Calculated properties

When the etch step (*Si)GeF3 + HCl(g) → *SiH + GeClF3(g) (HCl breaking the last Ge-Si back bond) on H/Si(111) at a coverage of one H on every top-layer Si atom (A<sub>cell</sub> = 1.15 nm²) is calculated with r²SCAN+rVV10, the Ge-Cl distance at the transition state (a bond that the reaction forms) is 2.43 Å, the Si-H distance at the transition state (a bond that the reaction forms) is 1.78 Å, the chlorine–hydrogen separation in the transition state for the bond that breaks is 1.76 angstrom, the germanium–silicon separation in the transition state for the bond that breaks is 2.65 angstrom and the lower bound for the imaginary wavenumber at the transition state is 850 1/cm.